Calculated properties

## breakup of surface-bound Ru(CH2CHCHCH2)(CO)3 into adsorbed Ru(CO)3 and CH2CHCHCH2 fragments on the (0001) face of ruthenium already carrying 7.5 CO per square nanometer, surface cell area 1.59 nm²
RPBE//rev-vdW-DF2 results
remark: the saddle has no imaginary mode on a rigid slab; it binds differently on the clean surface
coverage-induced shift of the transition-state energy from its clean-surface value, both relative to the gas phase: 3.94 eV